{"formula": "Rh2Si/InAs(001) Schottky junction", "xc": "r2SCAN with HSE06 band edges", "remark": "this method failed a lab check: a barrier's change between two contacts on one III–V crystal; this method failed a lab check: a barrier's change between two nitrides or other such compounds on Si or Ge", "electron barrier [eV]": -0.26, "hole barrier [eV]": 0.51}
{"formula": "YGe/diamond(110) Schottky junction", "xc": "r2SCAN with HSE06 band edges", "remark": "this method failed its lab check", "electron barrier [eV]": 4.36, "hole barrier [eV]": 0.94}
{"formula": "Mo(111) contact to 1L-SnS", "xc": "r2SCAN+rVV10 with HSE06 band edges", "remark": "the sheet didn't stay whole; this method failed a lab check: a barrier's change between two contacts, against spectra", "electron barrier [eV]": 0.638, "hole barrier [eV]": 1.50}
{"formula": "Pd5In3/6H-SiC(0001) Schottky junction", "xc": "r2SCAN with HSE06 band edges", "remark": "this method failed its lab check", "electron barrier [eV]": 1.37, "hole barrier [eV]": 1.54}
{"formula": "PtGa2/Ge(001) Schottky junction", "xc": "r2SCAN with HSE06 band edges", "remark": "this method failed its lab check", "electron barrier [eV]": 0.70, "hole barrier [eV]": -0.05}
{"formula": "P4/mbm Hf3Si2(110) on R-3m Ba3P2O8(0001)", "xc": "r2SCAN+rVV10 with HSE06 band edges", "remark": "this method failed a lab check: a barrier's change between two metals on one substrate", "electron barrier [eV]": 2.33, "hole barrier [eV]": 4.73}
{"formula": "Bi/InGaP2(001) Schottky junction", "xc": "r2SCAN with HSE06 band edges", "remark": "this method failed a lab check: a barrier's change between two contacts on one III–V crystal; this method failed a lab check: a barrier's change between two nitrides or other such compounds on Si or Ge", "electron barrier [eV]": 0.81, "hole barrier [eV]": 0.92}
{"formula": "MoSi2/Si(110) Schottky junction, with interfacial Ag", "xc": "r2SCAN with HSE06 band edges", "remark": "this method failed its lab check", "electron barrier [eV]": 0.58, "hole barrier [eV]": 0.54}
{"formula": "Ta(110)/MgO(110) interface", "xc": "r2SCAN+rVV10 with HSE06 band edges", "electron barrier [eV]": 2.39}
{"formula": "hexagonal NiSb(10-11) contact to tetragonal InGaP2(001) [zincblende (100)]", "xc": "r2SCAN+rVV10 with HSE06 band edges", "remark": "this method failed a lab check: a barrier's change between two metals on one substrate", "electron barrier [eV]": 0.74, "hole barrier [eV]": 1.04}
{"formula": "CuTe on β-Ga2O3(001)", "xc": "r2SCAN with HSE06 band edges", "remark": "this method failed its lab check", "electron barrier [eV]": 1.19, "hole barrier [eV]": 2.99}
{"formula": "C2/m NbSb2(20-1) on P-3m1 CaMg2N2(0001)", "xc": "r2SCAN+rVV10 with HSE06 band edges", "remark": "this method failed a lab check: a barrier's change between two metals on one substrate", "electron barrier [eV]": 2.82, "hole barrier [eV]": 0.48}
{"formula": "Ti3C2Cl2 contact to 1L-SnSe2", "xc": "r2SCAN+rVV10 with HSE06 band edges", "remark": "this method failed a lab check: a barrier's change between two contacts, against spectra", "electron barrier [eV]": 0.19, "hole barrier [eV]": 1.245}
{"formula": "Cu(100) contact to 1L-h-BN", "xc": "r2SCAN+rVV10 with HSE06 band edges", "electron barrier [eV]": 2.675, "hole barrier [eV]": 2.945}
{"formula": "TiCu2Al on 6H-SiC(0001)", "xc": "r2SCAN with HSE06 band edges", "remark": "this method failed its lab check", "electron barrier [eV]": 1.04, "hole barrier [eV]": 1.87}
{"formula": "ScGa3/InGaAs2(001) Schottky junction", "xc": "r2SCAN with HSE06 band edges", "remark": "this method failed its lab check", "electron barrier [eV]": -0.31, "hole barrier [eV]": 0.83}